First-principles data

interstitial B at the (101) twin boundary in MnP-type NiSi (one solute atom per 1.01 nm²) was studied in PBEsol (remark: not checked against measurements), where its segregation energy for the energetically preferred site, interstitial solute in bulk NiSi as reference (negative = stable segregation) equals -2.14 eV. Within harmonic transition-state theory on r2SCAN+rVV10//rev-vdW-DF2, AlI3* + RhCl3* → AlClI3* + RhCl2* on RhAl(110) (Al/Rh termination) (remark: the same calculation in rev-vdW-DF2 missed its lab check on barriers; close to its periodic image, so may depend on the cell's size; further bonds break past the saddle) is found to have a log₁₀(k$_1$/s⁻¹), forward step, per site with θ = 1 for each adsorbed reactant, T = 200 °C of 8.9, a log₁₀(k$_1$/s⁻¹), forward step, per site with θ = 1 for each adsorbed reactant, T = 300 °C of 9.4, a log₁₀(k$_1$/s⁻¹), forward step, per site with θ = 1 for each adsorbed reactant, T = 400 °C of 9.8 and a log10 of the site-normalized backward rate constant in s⁻¹ at unit coverages, 300 °C of 5.6. Within LAK, C15 W$_2$Hf (r²SCAN geometry) is found to have a ⟨v$_F$⟩ of 7.22 ×10⁵ m/s. (Al,Ti):Hf$_{0.5}$Zr$_{0.5}$O$_2$, tetragonal P42/nmc, 12.5% Al plus 6.25% Ti cation-site substitution with compensating vacancies on 3.12% of O sites (relaxed lattice parameters and positions (zero stress), one Hf$_{13}$Zr$_{13}$Al$_4$Ti$_2$O$_{62}$ SQS, no configurational averaging) was studied in r2SCAN+rVV10 (remark: not checked against measurements; the tetragonal cell is distorted, and is tetragonal only on average), where its calculated band-gap energy (counting any defect levels) equals 3.5 eV. Ca on Ga's site next to interstitial H in beta-Ga2O3 [C2/m] (charge 0, at a 6-fold site of Ga, C1 symmetry, local vibrational mode: the 2nd highest of 3, a bend or wag of H across its bond to O) was studied in PBEsol at r2SCAN's lattice, where its harmonic wavenumber for a supercell of 80 lattice sites with single-k-point sampling equals 1323 cm⁻¹. Within r2SCAN ΔSCF on r2SCAN+rVV10 geometries, a surface Mg atom (bonded to 5 O, and to W of the adsorbate; level with the adsorbate-free surface's top heavy atom) beside intact adsorbed W(CO)6 on clean MgO(100) (adsorbate coverage of 0.71 per nm²) (remark: its lab check passed, but had no case like this; its calibration, in a metal, may not carry over) is found to have a Mg 2p3/2 core-electron binding energy (CEBE) from the adsorbate-free substrate's vacuum level on a scale anchored to one measured line of 53.77 eV. Within binary-encounter-Bethe (BEB) theory on Hartree-Fock orbitals with an ωB97M-V threshold, gaseous V(O)H (name: hydridooxovanadium) (remark: not checked against measurements; Hartree-Fock's electronic state may differ from DFT's) is found to have a Maxwellian electron-impact ionization rate coefficient at T$_e$ = 2 eV of 2.4e-16 m³/s, a Maxwellian electron-impact ionization rate coefficient at T$_e$ = 3 eV of 1.7e-15 m³/s, a Maxwellian electron-impact ionization rate coefficient at T$_e$ = 5 eV of 9.4e-15 m³/s and a Maxwellian electron-impact ionization rate coefficient at T$_e$ = 10 eV of 4.3e-14 m³/s. Within detailed balance with unit sticking on RPBE//rev-vdW-DF2, RuF4 adsorbed on the Ru(0001) surface (remark: the same calculation in rev-vdW-DF2 missed its lab check on binding energies; some starts fell apart, so it may be short-lived) is found to have a log10 of the rate constant for desorption in s⁻¹ at 200 °C of -6.8, a log10 of the rate constant for desorption in s⁻¹ at 300 °C of -2.5 and a log10 of the rate constant for desorption in s⁻¹ at 400 °C of 0.6.